DFT results

According to PET-OMat-S (machine-learned potential), Mg2GeSiP4 (I-4) has a volume of 21.9 Å³ per atom.
At the HSE06 level, CoMn7 (Fm-3m) (on the lattice of CoNi7) shows a density of states within about 0.2 eV of the Fermi level of 0.296 states/eV per atom, a spin polarisation near the Fermi level of -32.97 % and a largest spin moment on one atom of 3.654 μB.
According to r²SCAN, orthorhombic Hg$_2$CdTe$_3$ (#44) has a volume of 35.4 Å³ per atom.
According to r²SCAN+rVV10, tetragonal Mg$_3$GeS$_4$ (#121) (lattice fixed to that of Mg$_3$GeSe$_4$) has a calculated smallest direct gap of 2.478 eV.
According to HSE06, trigonal BaLaPd$_2$Sb$_2$ (#164) has a lowest optical phonon at the zone centre (negative if imaginary) of 55.51 cm⁻¹.
At the r²SCAN level, cubic CuAl (#221) (biaxially strained by +0.8% in the (001) plane) shows a calculated band gap of 0.00 eV. As measured, unstrained CuAl (body-centered orthorhombic) has a band gap of 0 eV (metallic, no gap).
At the r²SCAN level, InAl2P2Sb (Imm2) (remark: without LO-TO splitting) shows a highest zone-center phonon frequency of 428 cm⁻¹.
According to SCAN+rVV10, Ga2AlBSb4 (P-42m) (remark: doubtful: it includes the strain energy of another functional's geometry) has a formation energy of 0.08 eV per atom.